First-principles data

Task: estimate the r²SCAN result for a He interstitial defect in orthorhombic YZrNi2 in Pmmn, no. 59.
Answer: binding energy of one added He atom -1.64 eV, volume that one added He atom takes up 7.7 Å³ and change of the cell's net moment with one He atom added 0.00 μB

Task: estimate the PBE result for a He interstitial defect in tetragonal Ta2RuPtSn2 in P-4m2, no. 115.
Answer: binding energy of one added He atom -1.12 eV, volume that one added He atom takes up 2.7 Å³ and change of the cell's net moment with one He atom added 0.00 μB

Task: estimate the r²SCAN result for a He interstitial defect in tetragonal Ti2MoAl in P4/mmm, no. 123.
Answer: binding energy of one added He atom -3.19 eV, volume that one added He atom takes up 7.3 Å³ and change of the cell's net moment with one He atom added 0.00 μB

Task: estimate the r²SCAN result for a He interstitial defect in rhombohedral NiCu2Al4 in R-3m, no. 166.
Answer: binding energy of one added He atom -1.61 eV, volume that one added He atom takes up 4.6 Å³ and change of the cell's net moment with one He atom added 0.00 μB

Task: estimate the r²SCAN result for a He interstitial defect in cubic dizirconium carbide in Fd-3m, no. 227.
Answer: binding energy of one added He atom -1.92 eV, volume that one added He atom takes up 2.7 Å³ and change of the cell's net moment with one He atom added 0.00 μB

Task: estimate the r²SCAN result for a He interstitial defect in rhombohedral Ti2CP2 in R-3m, no. 166.
Answer: binding energy of one added He atom -2.51 eV, volume that one added He atom takes up 7.8 Å³ and change of the cell's net moment with one He atom added 0.00 μB

Q: What does r²SCAN give for a He interstitial defect in orthorhombic CeZrNi2 in Pmmn, no. 59?
A: The binding energy of one added He atom is -1.41 eV, the volume that one added He atom takes up is 9.2 Å³ and the change of the cell's net moment with one He atom added is -0.14 μB.

Q: What does r²SCAN give for a He interstitial defect in orthorhombic YZrSi2 in Pmmn, no. 59?
A: The binding energy of one added He atom is -1.61 eV, the volume that one added He atom takes up is 3.2 Å³ and the change of the cell's net moment with one He atom added is 0.00 μB.

Q: What does r²SCAN give for a He interstitial defect in D88 Zr5Si3?
A: The binding energy of one added He atom is -2.05 eV, the volume that one added He atom takes up is 4.8 Å³ and the change of the cell's net moment with one He atom added is 0.00 μB.

Q: What does r²SCAN give for a He interstitial defect in tetragonal Ti4Nb3Al9 in P4/mmm, no. 123?
A: The binding energy of one added He atom is -3.26 eV, the volume that one added He atom takes up is 7.8 Å³ and the change of the cell's net moment with one He atom added is 0.00 μB.